VMoO2 (R-3m) by DFT-PBEsol -> formation energy -1.59 eV/atom
CoPt5 (P4/mmm) by vdW-DF-C09 (remark: doubtful: it includes the strain energy of another functional's geometry) -> formation energy -0.04 eV/atom
CaRhCl6 (R-3m) by AM05 (remark: doubtful: it includes the strain energy of another functional's geometry) -> formation energy -1.10 eV/atom
MgH2CdO2Cl2 (P3m1) by DFT-r2SCAN -> formation energy -1.62 eV/atom
AgSeF6 (Fm-3m) by DFT-HSE06 -> formation energy -1.45 eV/atom
InAlMo2O8 (P-3m1) by vdW-DF2 -> formation energy -2.49 eV/atom
La3In2Al (P-3m1) by DFT (LDA) (remark: doubtful: it includes the strain energy of another functional's geometry) -> formation energy -0.45 eV/atom
Sc2GeSe (R-3m) by DFT (LDA) -> formation energy -1.37 eV/atom
Ti2AgAl3 (P3m1) by PET-OMat-S (machine-learned potential) -> formation energy -0.11 eV/atom
CdPtH6 (R-3) by DFT-PBEsol -> formation energy 0.04 eV/atom
orthorhombic magnesium germanium nitride (Pna2_1) by DFT-PBEsol -> formation energy -0.67 eV/atom
Mg3Au2Ag3 (P-62m) by OFR2 (remark: doubtful: it includes the strain energy of another functional's geometry) -> formation energy -0.30 eV/atom
LiCuAl2Se4 (I-4) by optB88-vdW -> formation energy -0.95 eV/atom
PbGe5 (Imm2) by OFR2 -> formation energy 0.11 eV/atom
RbTlI2O6 (Pm) by DFT-HSE06 -> formation energy -0.67 eV/atom
Sc2Zn (Cmcm) by PET-OMat-S (machine-learned potential) -> formation energy -0.25 eV/atom